Task: estimate the HSE06 result for C₁₂H₃₀I₄N₂ (C2/m, No. 12) (remark: doubtful).
Answer: electron effective mass 2.44 electron masses